melt-quenched amorphous InGaZnO4 (quench rate 270 K/ps), O atom (bonded to 1 In and 2 Ga; 2.20 Å from the defect) at an O vacancy (charge 0; the missing O was bonded to 2 In and 1 Ga; nearest metals In at 1.7 Å, In at 1.8 Å, Ga at 2.4 Å, Ga at 3.5 Å and In at 3.7 Å)
functional: DFT-r2SCAN
remark: not checked against measurements; a learned potential made the glass; includes a lasting rearrangement of the glass; with the core hole its sign may differ
initial-state O 1s core-level binding energy shift relative to the O average in the defect-free film: 0.43 eV
O 1s binding energy shift in the initial-state approximation, relative to the same atom without the defect: 0.54 eV